Simulation summary

Sc2S3 (R-3) by r2SCAN (remark: without LO-TO splitting) => highest zone-center phonon frequency 353 cm⁻¹